Simulation summary

Ag16Mg8Ga7AlF56 [C2/m, #12] was studied in r²SCAN, where its ΔHf equals -2.60 eV atom⁻¹.